Computed values

At the RPBE level, volume diffusion of Cl in fcc Rh (remark: the same calculation in r2SCAN missed its lab check) shows a substitutional Cl energy relative to the most stable Cl site there of 0.00 eV, an energy difference between the substitutional Cl–vacancy pair on Rh sites and the most stable state of Cl there of 0.46 eV and an energy of the Cl interstitial/interstitialcy relative to the lowest-energy Cl configuration there of 2.36 eV.
According to G0W0@ωB97X-D3(BJ)//ωB97X-D3(BJ), gaseous Co(CO)(NO)(CNMe) (name: carbonyl(methyl isocyanide)(nitrosyl)cobalt) (remark: not checked against measurements; spin-contaminated) has a BE of occupied level 1 (levels counted from the highest, degeneracies grouped) of 7.2 eV, a BE of occupied level 2 (levels counted from the highest, degeneracies grouped) of 7.4 eV, a BE of occupied level 3 (levels counted from the highest, degeneracies grouped) of 7.5 eV, a BE of occupied level 4 (levels counted from the highest, degeneracies grouped) of 7.8 eV, a BE of occupied level 5 (levels counted from the highest, degeneracies grouped) of 8.2 eV and a BE of occupied level 6 (levels counted from the highest, degeneracies grouped) of 8.5 eV.
At the r2SCAN ΔSCF on r2SCAN+rVV10 geometries level, a surface In atom (bonded to 5 O; 1.5 Å below the adsorbate-free surface's top heavy atom) beside the adsorbed product of the step O-GaMe2* + H2O → O-GaMe(OH)* + CH4 (earlier: GaMe3 binds at O-H and loses Me as CH4) on hydroxylated bixbyite In2O3(111), with 3.4 bridging OH per nm² (coverage 0.56 per nm²) (remark: its lab check passed, but had no case like this; the product may have lower forms) shows an In 3d5/2 binding energy shift relative to the substrate peak of 0.51 eV, a ΔBE_initial(In 3d5/2) vs. substrate peak of 0.47 eV and a final-state contribution to the In 3d5/2 core-level shift relative to the substrate peak of 0.04 eV.
According to r2SCAN, an O atom (bonded to 2 In and 1 Zn; 3.71 Å from the defect) at two interstitial H from a split H2 (charge 0; as one H on metal and a hydroxyl; the metals nearest to either H are Zn at 1.6 Å, In at 2.7 Å, In at 2.8 Å, Zn at 2.8 Å and In at 3.1 Å) in amorphous In-Ga-Zn oxide (In:Ga:Zn = 2:1:2) (remark: such values missed their lab check; a learned potential made the glass; the sign means little, as η is near 1) has a NQCC C_Q for ¹⁷O of 4.76 MHz and a η (EFG) of 0.98.
At the HSE06+D3(BJ) level, an O vacancy near the interface between amorphous Al<sub>2</sub>O<sub>3</sub> and monolayer MoS<sub>2</sub>, Al<sub>2</sub>O<sub>3</sub> on top (molecular O<sub>2</sub> reference state, Fermi level at E<sub>v</sub> of the MoS<sub>2</sub> monolayer, site bonded to 3 Al lying 2.6 Å into amorphous Al<sub>2</sub>O<sub>3</sub> from interface 2) (remark: one site in one model; not checked against measurements) shows a formation energy for a defect charge of +1 of 4.12 eV and a formation energy for a defect charge of 0 of 6.17 eV.
According to PBEsol, a kink in a step parallel to the [1-10] direction on the (110) facet of Cu (space group Fm-3m, No. 225) (unreconstructed, from vicinal (10 11 -2), kink spacing 10.1 Å, terrace width 9.4 Å, averaged over Cu atoms with coordination number 7 (cutoff 3.03 Å)) has a displacement Δz from the ideal bulk site along the outward normal of the vicinal surface of -0.10 Å, a mean signed deviation of bond lengths from their bulk values of -1.8 % and a mean energy of the filled d states (E<sub>F</sub> set to zero) of -2.40 eV.
At the rev-vdW-DF2 level, an isolated Au adatom on the bare TaC(100) surface (remark: the same calculation in r2SCAN+rVV10 missed its lab check on barriers) shows a hopping barrier along the easiest diffusion direction of 0.070 eV.
At the r2SCAN level, an O atom (bonded to 1 Ga and 2 Zn; 3.34 Å from the defect) at an O vacancy holding one H (charge -1; as H on metal; the missing O was bonded to 2 Ga and 1 Zn; nearest metals Ga at 1.2 Å, Ga at 1.7 Å, Zn at 2.7 Å, Ga at 3.5 Å and Zn at 3.6 Å) in a-GaZnO (Ga:Zn = 1:1) (remark: not checked against measurements; a learned potential made the glass; metals trap two of the electrons; without the cell's charged background, about 0.2 eV higher per unit of positive charge; with the core hole its sign may differ) shows an initial-state contribution to the O 1s binding energy shift from the average over O atoms in the defect-free film of -0.34 eV and an initial-state O 1s core-level binding energy shift relative to the same atom in the defect-free structure of -0.05 eV.
At the PBEsol on r2SCAN geometries level, Re on Nb's site in NbN (space group P-6m2) (remark: not checked against measurements) shows a Re impurity formation energy, referenced to bulk Re and bulk Nb of 2.71 eV.
At the DD-r2SCAN level, Tc on Zr's site in monoclinic ZrO2 (space group P21/c) (net spin 2 μB at charge -3 and 1 μB at charge -4, in a metastable form at charge -3) (remark: one charge is never the lowest (negative U)) shows a trap level E<sub>t</sub> − E<sub>v</sub> (3-/4-) of 5.33 eV and a trap depth E<sub>c</sub> − E<sub>t</sub> (3-/4-) of 0.68 eV.
According to HSE06 on r2SCAN geometries, an excess Co atom in non-crystalline LaAlO<sub>3</sub> (net charge +2, mean of the cells) (remark: not checked against measurements; a learned potential made the glass; a lower path may be missing) has a ΔE‡ for 10 Å migration from the lowest-energy site of 2.61 eV.
According to RPBE on r2SCAN geometries, Nb interstitial migration in TiAlN<sub>2</sub> (space group I4<sub>1</sub>/amd, No. 141) (ordered alloy) (remark: not checked against measurements; a lower path may be missing) has a migration barrier in all three dimensions of 2.98 eV and a formation energy of the highest transition state for Nb migration, referenced to bulk Nb of 11.06 eV.
At the PBE0-D3(BJ)/SMD//B3LYP-D4 level, the aq. reaction producing PH2Br + AlBrCl2(H2O) from Br2 + AlCl2(PH2)(H2O) (1 mol dm⁻³ in pure water, undissociated forms, no explicit solvent) (remark: checked against only a few measurements) shows a ΔG of reaction (25 °C) of -221.3 kJ/mol.
At the HSE06 level, Ga-site Zr in GaP (charge -1, spin 1, about Td symmetry, nucleus: Ga with 4 P at 2.33 to 2.37 Å, 3.91 Å from the atom with the most spin, mean of 12 alike) (remark: the isotropic part lacks core polarization) shows a ⁶⁹Ga isotropic hyperfine coupling of 115 MHz and a ⁶⁹Ga anisotropic hyperfine parameter b (A∥ = a + 2b) of 1.86 MHz.
At the rev-vdW-DF2 level, CF2 adsorbed on bare Ag(111) (coverage 0.87 per nm², intact) (remark: the same calculation in r2SCAN+rVV10 missed its lab check) shows an adsorption energy, negative when adsorption is favourable of -0.85 eV.
According to RPBE//rev-vdW-DF2, the reaction Ni(acac)2* → Ni(CH3C(O)CHC(CH2)O)(acac)* + H* on Ni/Si-terminated NiSi(111) precovered with 3.9 CH3 per nm² (1.54 nm² cell, acac: acetylacetonate) (remark: the reactant is unbound in this method, so this means little) has an activation energy from the adsorbed reactant of 1.30 eV.